Computed values

formula	system	method	remark	0 K thermochemical limit for the reaction [eV]
electron-attachment-induced fragmentation of gaseous Cu(PF3) into PF3⁻ and a neutral copper atom	-	B2GP-PLYP-D3(BJ)//ωB97X-D3(BJ)	not checked against measurements	0.68
gas-phase ion-pair formation e⁻ + SnMe3(SiCl3) → SnMe2(SiCl3)⁺ + CH3⁻ + e⁻	-	PBE0-D3(BJ)//ωB97X-D3(BJ)	not checked against measurements	9.68
gas-phase dissociative ionization e⁻ + SiMe(OH)3 → Si(OH)3⁺ + CH3 + 2 e⁻	-	B2GP-PLYP-D3(BJ)//ωB97X-D3(BJ)	not checked against measurements	10.73
the gas-phase dissociative ionization e⁻ + WH2 → WH⁺ + H + 2 e⁻	-	CCSD(T)//ωB97X-D3(BJ)	not checked against measurements	10.79
CH2F⁺ + CN⁻ channel in the electron-impact ion-pair dissociation of gas-phase CH2FCN	parent molecule: fluoroacetonitrile	r²SCAN-D4//ωB97X-D3(BJ)	not checked against measurements	10.24
gas-phase negative-ion formation process HF + e⁻ → H + F⁻	-	CCSD(T)//ωB97X-D3(BJ)	not checked against measurements	2.46
the gas-phase dissociative ionization e⁻ + NiO(OH) → NiO⁺ + OH + 2 e⁻	-	PBE0-D3(BJ)//ωB97X-D3(BJ)	not checked against measurements	12.58
gas-phase ion-pair formation e⁻ + Ru(allyl)Br → RuBr⁻ + allyl⁺ + e⁻	-	B2GP-PLYP-D3(BJ)//ωB97X-D3(BJ)	not checked against measurements	9.79